Calculated properties

crystal & space group & system & method & remark & formation energy with Fermi level in mid gap [eV] \\
\hline
olivine-type MgAl$_{2}$S$_{4}$ & - & sulfur self-interstitial, at the defect's most favorable μ limit & r2SCAN with HSE06 band edges & - & 2.11 \\
Ca2SiB2O7 & P-421m & Si vacancy, in the growth that favours it most & r2SCAN with HSE06 band edges & further charges may be stable & 3.21 \\